{"compound": "HfCoSi", "space_group": "Pnma", "system": "Bi_Co defect, sublattice concentration 1/8", "method": "optB88-vdW", "average DOS within approximately ±0.4 eV of the Fermi level [states/eV per atom]": 0.606}